Computed values

crystal & symmetry & functional & result \\
\hline
PtTe2 & No. 186 & r2SCAN+rVV10 & bulk modulus K 46 GPa \\
SrAgO2 & P4/mmm & r2SCAN meta-GGA & absorptive part of the interband relative permittivity at 0.5 eV 0.00; absorptive part of the interband relative permittivity at 0.75 eV 0.00; absorptive part of the interband relative permittivity at 1 eV 0.00; absorptive part of the interband relative permittivity at 1.25 eV 0.06; absorptive part of the interband relative permittivity at 1.5 eV 0.27; absorptive part of the interband relative permittivity at 2 eV 0.50 \\
PaTe3 & No. 11 & r2SCAN+rVV10 & closest Te–Te contact distance 3.00 angstrom; NN Pa–Te separation 3.10 angstrom \\
Sn3InSc2 & No. 141 & r2SCAN meta-GGA & heat of formation -0.5 eV per atom \\
Fe16Ni5Zn3O32 & No. 1 & r2SCAN+U & avg. Bader vol. (Zn) 10.7 Å^3; avg. Bader vol. (Ni) 8.5 Å^3; avg. Bader vol. (Fe) 8.1 Å^3; avg. Bader vol. (O) 12.1 Å^3 \\
BaSr & P-6m2 & r2SCAN meta-GGA & reflectance at 450 nm 65 %; reflectance at 550 nm 54 %; reflectance at 633 nm 49 %; reflectance at 650 nm 49 % \\
Rb5SbO4Cl2 & No. 38 & r2SCAN + SOC & spin splitting ΔEVB 0.00 meV; energy separation of the spin-split conduction bands 0.00 meV \\
IrTi3Sr4O12 & No. 83 & HSE06 hybrid DFT & max. abs. magnetic moment per Ir atom (within atomic spheres) 0.46 μB \\